Calculated properties

| crystal | case | theory | remark | E_th (thermochemical, 0 K) [eV] |
|---|---|---|---|---|
| gas-phase ion-pair formation e⁻ + SiI(NMe2)2 → SiI(NMe2)⁻ + NMe2⁺ (rearranged) + e⁻ | - | PBE0-D3(BJ)//ωB97X-D3(BJ) | not checked against measurements | 7.17 |
| gas-phase dissociative electron attachment e⁻ + ZnMe(SiMe3) → Zn(SiMe3) + CH3⁻ | - | CCSD(T)//ωB97X-D3(BJ) | not checked against measurements | 2.99 |
| gas-phase dissociative electron attachment e⁻ + La(NH2)(OEt)2 → La(OEt)2 + NH2⁻ | - | r2SCAN-D4//ωB97X-D3(BJ) | not checked against measurements | 3.09 |
| electron-attachment-induced PF3 loss from gas-phase AuCl(PF3) giving AuCl⁻ | - | CCSD(T)//ωB97X-D3(BJ) | not checked against measurements | 0.22 |
| the gas-phase dissociative electron attachment e⁻ + Fe(CO)4(PF3) → Fe(CO)3(PF3)⁻ + CO | - | B2GP-PLYP-D3(BJ)//ωB97X-D3(BJ) | not checked against measurements; the double hybrid and the other functionals disagree; spin-contaminated | 0.90 |
| gas-phase dissociative ionization e⁻ + CoFCl(tmeda) → CoFCl⁺ + tmeda + 2 e⁻ | tmeda: tetramethylethylenediamine | B2GP-PLYP-D3(BJ)//ωB97X-D3(BJ) | not checked against measurements | 13.29 |
| reaction Fe(CO)3(NH3)(g) + e⁻ → Fe(CO)3⁻(g) + NH3⁺(g) + e⁻ | - | CCSD(T)//ωB97X-D3(BJ) | not checked against measurements; some of this molecule's thresholds have a large triples correction; spin-contaminated; a ground state's spin is unsure | 9.80 |
| the gas-phase dissociative ionization e⁻ + Hf(OMe)4(OMe2) → Hf(OMe)3(OMe2) + OCH3⁺ (rearranged) + 2 e⁻ | - | PBE0-D3(BJ)//ωB97X-D3(BJ) | not checked against measurements | 12.25 |
| gas-phase dissociative ionization e⁻ + YCp2(SiH3) → YCp2 + SiH3⁺ + 2 e⁻ | - | B2GP-PLYP-D3(BJ)//ωB97X-D3(BJ) | not checked against measurements | 10.88 |
| gas-phase dissociative electron attachment e⁻ + Nb(SiMe3)F4 → NbF4 + SiMe3⁻ | - | r2SCAN-D4//ωB97X-D3(BJ) | not checked against measurements | 1.32 |
| gas-phase dissociative ionization e⁻ + TeMe(NiPr2) → TeMe + NiPr2⁺ (rearranged) + 2 e⁻ | - | B2GP-PLYP-D3(BJ)//ωB97X-D3(BJ) | not checked against measurements | 6.31 |
| gas-phase ion-pair formation e⁻ + Pt(CO)2(PMe3) → Pt(CO)2⁻ + PMe3⁺ + e⁻ | - | PBE0-D3(BJ)//ωB97X-D3(BJ) | not checked against measurements | 8.05 |
| gas-phase ion-pair formation e⁻ + MnCpF → MnF⁺ + Cp⁻ + e⁻ | - | CCSD(T)//ωB97X-D3(BJ) | not checked against measurements | 9.63 |
| gas-phase dissociative ionization e⁻ + Sn(hmds)(OH) → Sn(OH) + hmds⁺ (rearranged) + 2 e⁻ | hmds: bis(trimethylsilyl)amido | B2GP-PLYP-D3(BJ)//ωB97X-D3(BJ) | not checked against measurements | 9.24 |
| gas-phase dissociative ionization e⁻ + ScH(NEtMe)2 → Sc(NEtMe)2 + H⁺ + 2 e⁻ | - | B2GP-PLYP-D3(BJ)//ωB97X-D3(BJ) | not checked against measurements | 16.67 |
| gas-phase dissociative electron attachment e⁻ + As(NEt2)2(OH) → As(NEt2)2 + OH⁻ | - | B2GP-PLYP-D3(BJ)//ωB97X-D3(BJ) | not checked against measurements | 1.85 |